First-principles data

In3Ga5P2As6 [C2, monoclinic], neutral antisite gallium on the indium sublattice (next to 3 As and 1 P), 32-atom supercell, elemental reference states; LDA (remark: doubtful: it includes the strain energy of another functional's geometry); energy of formation -0.19 eV
intermetallic Mg6In8Ga [R-3, rhombohedral], (0001)-oriented surface, film thickness 12.2 Å; PET-MAD-S 1.6 (machine-learned potential); γ_surf 0.44 J m-2
RbClF [I4/mmm, tetragonal], (110)-oriented surface, film thickness 8.4 Å; SevenNet-l3i5 (machine-learned potential); γ_surf 0.13 J m-2
scandium aluminum telluride ScAl2Te4 [Imma, orthorhombic]; r2SCAN; DOS within ~0.4 eV of EF 0.377 states/eV per atom